DFT results

## Q³ α-cristobalite SiO2(101) surface (4.9 SiOH nm⁻²), band of the twist of SiH2 bonded to Cl and O (one mode per cell) at the reacting site after the step O-SiMe3* + SiH2Cl2 → O-SiH2Cl* + SiMe3Cl (earlier: SiMe3(NMe2) binds at O-H and loses NMe2 as HNMe2), lateral cell size 1.6 nm²
r2SCAN+rVV10 results
remark: such values missed their lab check in r2SCAN+rVV10; the product may have lower forms
ν̃_harm: 743 cm⁻¹
harmonic frequency ω of the deuterated analog (D for H): 552 cm⁻¹